Computed values

crystal & space group & case & theory & remark & result \\
\hline
WSi$_2$N$_4$/WSTe bilayer & - & - & r2SCAN+rVV10 & - & binding energy 19.7 meV/Å²; spacing 3.60 Å; interface dipole -0.131 eV \\
bismuth oxybromide (001)/gallium arsenide (100) junction & - & - & r2SCAN+rVV10 & - & work of separation 0.396 J/m²; shortest distance across 3.04 Å; interface dipole -0.0647 eV \\
I4/mmm Ba2ZnN2(110) on P42/mnm MgF2(110) & - & - & r2SCAN+rVV10 with HSE06 band edges & - & valence offset (film less substrate) 8.00 eV; conduction offset (film less substrate) -0.450 eV \\
monoclinic alumina(100)/strontium titanate (110) junction, fit 2 & - & - & r2SCAN+rVV10 & - & work of separation 0.936 J/m²; shortest distance across 1.88 Å; interface dipole 1.17 eV \\
cubic cadmium selenide (110)/silicon carbide (110) (F$\bar{4}$3m) heterointerface & - & - & r2SCAN+rVV10 with HSE06 band edges & - & valence offset (film less substrate) 0.0539 eV; conduction offset (film less substrate) -0.780 eV \\
orthorhombic SrS$_3$ & No. 51 & - & r2SCAN & - & density 3.19 g/cm³; energy above competing phases 178 meV/atom; cohesive energy 3.72 eV/atom \\
P42/mmc PtS(101) on C2/c Rb2PaF7(001), fit 2 & - & - & r2SCAN+rVV10 with HSE06 band edges & - & valence offset (film less substrate) 5.40 eV; conduction offset (film less substrate) 1.04 eV \\
body-centered cubic tungsten(100)/yttrium nitride (100) junction & - & - & r2SCAN+rVV10 & - & shortest distance across 2.13 Å; interface dipole 1.87 eV \\
In2Se3-oct/antimonene bilayer & - & - & HSE06 with r2SCAN's spin-orbit shift & unreliable, as it has next to no gap & calculated lower sheet's gap 1.47 eV; calculated upper sheet's gap 1.50 eV \\
P63/mmc Mg(0001) on Pm-3m ThTe(110) & - & - & r2SCAN+rVV10 & - & work of separation 1.22 J/m²; shortest distance across 3.02 Å; contact potential 1.24 eV \\
SmSI(0001)/tin diselenide (0001) heterointerface & - & - & r2SCAN+rVV10 with HSE06 band edges & 4f levels left out & valence offset (film less substrate) -0.0761 eV; conduction offset (film less substrate) 1.83 eV \\
Na$_3$AgO$_2$(112)/germanium(110) junction & - & - & r2SCAN+rVV10 & - & work of separation 1.32 J/m²; shortest distance across 1.81 Å; interface dipole -2.20 eV \\
silver(111)/barium carbonate (100) junction & - & - & r2SCAN+rVV10 & - & shortest distance across 2.50 Å; interface dipole 0.911 eV \\
Ag$_3$Sn(100)/barium ditelluride (101) & - & - & r2SCAN+rVV10 with HSE06 band edges & this method failed a lab check: a barrier's change between two metals on one substrate & electron barrier 0.760 eV; hole barrier 0.319 eV \\
I-4 Ni3P(100) on Pnma NiSi(111) & - & - & r2SCAN+rVV10 & - & work of separation 3.60 J/m²; shortest distance across 2.14 Å; contact potential 0.234 eV \\
aluminum(100)/Zr$_5$Al$_3$C(10$\bar{1}$0) junction & - & - & r2SCAN+rVV10 & - & work of separation 3.13 J/m²; shortest distance across 2.60 Å; contact potential -0.349 eV \\
cadmium telluride (110)/AlGaAs$_2$(112) [zincblende (110)] junction & - & - & r2SCAN+rVV10 & - & work of separation 0.432 J/m²; shortest distance across 2.54 Å; interface dipole -0.219 eV \\
copper(111)/indium monosulfide (010) junction & - & - & r2SCAN+rVV10 & - & shortest distance across 2.21 Å; interface dipole -0.843 eV \\
orthorhombic In$_3$ZnZr$_2$ & No. 65 & partner: GaN(10-10), face: (1 3 1) & r2SCAN+rVV10 & - & work of adhesion to GaN(10−10) by r2SCAN+rVV10 2.38 J/m²; wetting ratio with GaN(10−10) by r2SCAN+rVV10 0.84; energy of the interface with GaN(10−10) by r2SCAN+rVV10 1.12 J/m² \\
titanium carbide (100)/copper(100) junction, fit 3 & - & - & r2SCAN+rVV10 & - & work of separation 2.71 J/m²; shortest distance across 1.95 Å; contact potential 0.00495 eV \\
gadolinium antimonide (100)/MgPd(100) junction & - & - & r2SCAN+rVV10 & - & work of separation 2.78 J/m²; shortest distance across 2.81 Å; contact potential -0.442 eV \\
Cmce Ga(111) on I-42m Ag2BaGeS4(110) & - & - & r2SCAN+rVV10 with HSE06 band edges & this method failed a lab check: a barrier's change between two metals on one substrate & electron barrier 0.906 eV; hole barrier 0.720 eV \\
P-6m2 WC(10-10) on P-3m1 Ge2As2Te5(0001) & - & - & r2SCAN+rVV10 with HSE06 band edges & this method failed a lab check: a barrier's change between two metals on one substrate & electron barrier 0.133 eV; hole barrier 0.318 eV \\
Pnma Ni2Ge(001) on P42/nmc ZrO2(100) & - & - & r2SCAN+rVV10 & - & shortest distance across 1.94 Å; interface dipole 1.12 eV \\